## intermetallic Hf2RhZn(110) surface (No. 123), 11.6-Å-thick slab
r²SCAN results
work function: 4.20 eV

## UCrO4 (uranium chromium oxide) (No. 14), (001) face, 8.0-Å-thick slab
GGA-PBEsol results
remark: doubtful
work function: 3.46 eV